Calculated properties

When intermetallic AlNiCu (I4mm, No. 107) is calculated with SCAN (remark: doubtful: it includes the strain energy of another functional's geometry), the formation energy is -0.43 eV per atom.
We ran DFT-PBE on YHO2 (Pnma, No. 62) and found that its formation energy is -2.66 eV per atom.
When terbium iron silicide (Tb5Fe2Si) (I4/mcm, No. 140) is calculated with DFT-PBE, the formation energy is -0.19 eV per atom.
When La2Ag2Ge3O10 (I4/mmm, No. 139) is calculated with r²SCAN+rVV10 (remark: doubtful: it includes the strain energy of another functional's geometry), the formation energy is -2.16 eV per atom.
When yttrium scandium gallium nitride (YSc2GaN4) (R-3m, No. 166) is calculated with MACE-MPA-0 (machine-learned potential), the formation energy is -1.36 eV per atom.
We ran SevenNet-l3i5 (machine-learned potential) on CoFeB2 (Amm2) and found that its formation energy is -0.40 eV per atom.
When AlB7N6Sb2 (Pm, No. 6) is calculated with optB88-vdW, the formation energy is -0.57 eV per atom.
When Cu2ScAlO4 (C2/m) is calculated with DFT-PBE, the formation energy is -2.18 eV per atom.
We ran DFT (LDA) on Zn4SSe2Te (P3m1, No. 156) and found that its formation energy is -0.53 eV per atom.
We ran SCAN on intermetallic La2ScTa (Pmm2, No. 25) (remark: doubtful: it includes the strain energy of another functional's geometry) and found that its formation energy is 0.49 eV per atom.
When titanium molybdenum nickel germanide (TiMo2NiGe8) (Pm, No. 6) is calculated with SevenNet-l3i5 (machine-learned potential), the formation energy is -0.18 eV per atom.
We ran PW91 on Ga4Sb3As (P3m1, No. 156) (remark: doubtful: it includes the strain energy of another functional's geometry) and found that its formation energy is -0.19 eV per atom.
We ran DFT-PBE on Mn2Ni (I4/mmm) (remark: not the ground state) and found that its formation energy is 0.05 eV per atom.
We ran r²SCAN+rVV10+SOC on NaYF2I2 (R3m) (remark: doubtful: it includes the strain energy of another functional's geometry) and found that its formation energy is -2.67 eV per atom.
We ran AM05 on Hf6AlSiC4 (P-6m2, No. 187) (remark: doubtful: it includes the strain energy of another functional's geometry) and found that its formation energy is -0.88 eV per atom.
We ran PET-MAD-S 1.6 (machine-learned potential) on Cd3PbS3Se (P3m1, No. 156) and found that its formation energy is -0.71 eV per atom.